Calculated properties

RPBE gives LiV₃O₈ (P2₁/m, no. 11) (remark: the highest of several in any direction) a LO phonon at Γ of 1021 cm⁻¹. PBE+U predicts that ZnMn2O4 (I41/amd) (remark: the highest of several in any direction) has a LO phonon at Γ of 665 cm⁻¹.